First-principles data

[DFT-HSE06] HfZrO4 [Pc], Ga on Hf's site next to Sc on Hf's site, polar orthorhombic phase, Hf and Zr in alternate (001) planes, charge -1, spin 1/2, about C1 symmetry, nucleus: Ga with 6 O at 1.98 to 2.06 Å, part of the defect, 2.0 Å from the atom with the most spin (remark: this charge is never the stable one; the isotropic part lacks core polarization): isotropic ⁶⁹Ga hyperfine coupling a = -92.5 MHz, axial ⁶⁹Ga hyperfine coupling b (A∥ = a + 2b) = 0.95 MHz
[r²SCAN on rescaled PBEsol geometries] Co [P6_3/mmc, no. 194], unsupported (0001) film with a thickness of 0.79 nm, made, 4-atomic-layer slab, ordered H adsorption on the top side at a coverage of 9.6 × 10¹⁴ atoms/cm², conduction along [1-100] at 300 K (remark: not checked against measurements): ballistic conductance per width = 9.18 G₀/nm, ballistic conductance per cross-sectional area = 0.889 ×10¹⁵ S/m², ratio to the bulk's ballistic conductance per area = 0.864, ratio to the bulk's conductivity (at the same constant relaxation time) = 0.870, share of the ballistic conductance in the majority spin channel = 53 %
[transition-state theory on r²SCAN+rVV10] Si28B24N54C8H10 model of amorphous SiBCN with 8 at.% hydrogen, reaction Si-C + CH3OH → Si-OCH3 + H-C of one molecule with one Si-C bond, for one 1.93 Å Si–C bond selected for low transition-state energy, attacked Si coordinated by 3 N and 1 C, leaving C by 2 B and 2 Si, at 95°, 112° and 129° to the breaking bond (remark: not checked against measurements; the glass is a bond-switching model; this glass's gap and easiest reactions may be those of defects; no tunnelling or back reaction): log10 of the rate constant in s⁻¹ (once the molecule is beside the bond, 400 °C) = 4.6, log10 of the rate per bond in s⁻¹ (in equilibrium with the gas at 1 bar, 400 °C) = -3.5, log10 of the rate constant in s⁻¹ (once the molecule is beside the bond, 900 °C) = 8.4, log10 of the rate per bond in s⁻¹ (in equilibrium with the gas at 1 bar, 900 °C) = -0.5
[DFT-r2SCAN] Ga vacancy near the HfO2/GaN(0001) interface, 3.5 Å into GaN off interface 1, the Ga polar face (0001) of GaN abutting HfO2, 4 N bonds, Fermi level at the valence-band edge of GaN, Ga referenced to α-Ga (remark: one site in one model; the defect moves or rebonds away from this site; includes a wider rearrangement of the stack; not converged with the cell's size; an unsure charge correction; not checked against measurements): formation energy (charge +4) = 4.03 eV